Computed values

diamond cubic silicon, nearest-neighbor As_Si–C_i pair, charge state +1 / r2SCAN (remark: such values missed their lab check; one k-point can split like atoms by about 0.3 eV; the frozen core may make Si's shifts 10 to 20% too large) / initial-state Si 2p binding-energy shift from the perfect crystal (one atom 1.3 Å from the defect's centre) 0.83 eV / initial-state Si 2p binding-energy shift from the perfect crystal (one atom 2.6 Å from the defect's centre) 0.71 eV / initial-state Si 2p binding-energy shift from the perfect crystal (one atom 2.9 Å from the defect's centre) 0.45 eV / initial-state Si 2p binding-energy shift from the perfect crystal (one atom 3.0 Å from the defect's centre) 0.77 eV / initial-state Si 2p binding-energy shift from the perfect crystal (one atom 3.1 Å from the defect's centre) 0.81 eV / initial-state Si 2p binding-energy shift from the perfect crystal (one atom 3.2 Å from the defect's centre) 0.15 eV
4H-silicon carbide (P63mc), S_Si, 4H structure, charge state 0, at the silicon site coordinated by 4 carbon atoms at 1.88 to 1.89 Å / r2SCAN (remark: such values missed their lab check) / initial-state Si 2p binding-energy shift from the perfect crystal (one atom 3.3 Å from the defect's centre, the lower in value of 2 sorts there) -0.68 eV / initial-state Si 2p binding-energy shift from the perfect crystal (mean over 2 atoms 3.3 Å from the defect's centre, the higher in value of 2 sorts there) -0.56 eV / initial-state C 1s binding-energy shift from the perfect crystal (one atom 5.0 Å from the defect's centre) -0.37 eV
alpha-quartz silica (P3221), nearest-neighbor Al_Si–C_O pair, charge state +1 / r2SCAN (remark: such values missed their lab check) / initial-state Si 2p binding-energy shift from the perfect crystal (one atom 3.9 Å from the defect's centre) 1.45 eV / initial-state Si 2p binding-energy shift from the perfect crystal (one atom 4.0 Å from the defect's centre) 1.37 eV / initial-state O 1s binding-energy shift from the perfect crystal (one atom 4.4 Å from the defect's centre) 1.18 eV